Computed values

trigonal PtAgNaF₆ in No. 149
functional: r2SCAN+rVV10
E_form: -1.84 eV/atom

tetragonal SnCoCa in No. 129
functional: MACE-MPA-0 (machine-learned potential)
E_form: -0.33 eV/atom

orthorhombic TiZr₂TaN₂ in No. 38
functional: LDA
remark: doubtful: it includes the strain energy of another functional's geometry
E_form: -1.60 eV/atom

VWN2 in Pmm2
functional: RPA@r2SCAN
E_form: -0.71 eV/atom

Ga2Al2P3Sb in P3m1
functional: HSE06
remark: doubtful: it includes the strain energy of another functional's geometry
E_form: -0.48 eV/atom

rhombohedral V₂MoS₆ in No. 148
functional: HSE06
remark: doubtful: it includes the strain energy of another functional's geometry
E_form: -0.78 eV/atom

rhombohedral ordered Ga₀.₈Al₀.₂P₀.₆As₀.₄ in No. 160
functional: PBEsol
E_form: -0.39 eV/atom

rhombohedral Mg₅C in No. 166
functional: r2SCAN+D3(BJ)
E_form: 0.25 eV/atom

cubic AuCaSrSb in No. 216
functional: rSCAN
E_form: -1.02 eV/atom

tetragonal Sn₄AuIr in No. 123
functional: PBEsol
E_form: -0.23 eV/atom

tetragonal Co₂PtNi₅ in No. 139
functional: OFR2
remark: doubtful: it includes the strain energy of another functional's geometry
E_form: 0.00 eV/atom

tetragonal ordered Cd₀.₈Mg₀.₂Se in No. 119
functional: LDA
E_form: -0.66 eV/atom

orthorhombic TiTaSi in No. 63
functional: r2SCAN
E_form: -0.53 eV/atom

LiBiTi2O6 in P4mm
functional: SevenNet-0 (machine-learned potential)
E_form: -2.49 eV/atom

hexagonal RhY₃Mg₃Si₂ in No. 189
functional: PET-OMat-S (machine-learned potential)
E_form: -0.64 eV/atom

Y3AsS2 in P-3m1
functional: r2SCAN+SOC
E_form: -2.17 eV/atom